DFT results

Q: What does r2SCAN give for Sn2Ni3Ag3 (P-6m2)?
A: The formation enthalpy is 0.12 eV atom⁻¹.

Task: estimate the r²SCAN+D3(BJ) result for ZrTiCl8 (P2) (+1.5% biaxial strain in the (001) plane).
Answer: mean atomic volume 26.5 Å³ per atom